ZrHfO₄ (Pc, No. 7), F–vacancy defect pair (F_{O}–Vac_{O}), polar orthorhombic phase, Hf and Zr in alternate (001) planes, charge 0, spin 1/2, on the O site with 2 Hf and 1 Zr at a mean 2.11 Å and the O site with 2 Hf and 2 Zr at a mean 2.19 Å, about C1 symmetry, nucleus: F with 2 Hf at 2.19 to 2.28 Å, 1 Zr at 2.31 Å and 1 O at 2.50 Å, part of the defect, 5.12 Å from the atom with the most spin by HSE06 hybrid DFT (remark: in a test radical the isotropic part was over 25% off the all-electron value) => ¹⁹F isotropic hfc constant 6.16 MHz, ¹⁹F dipolar hyperfine coupling T (A∥ = A_iso + 2T) 2.40 MHz